Simulation summary

According to HSE06 on r2SCAN geometries, an O atom (bonded to 3 In and 1 Zn; 2.50 Å from the defect) at an O vacancy (charge +2; the missing O was bonded to 3 In; nearest metals In at 2.3 Å, In at 2.4 Å, In at 3.0 Å, Ga at 3.5 Å and In at 3.6 Å) in low-density a-InGaZnO$_{4}$ model with ρ = 5.53 g·cm⁻³ (remark: such values missed their lab check; a learned potential made the glass; includes a lasting rearrangement of the glass; the sign means little, as η is near 1) has an electric quadrupole coupling constant C_Q of the O-17 nucleus of -1.89 MHz.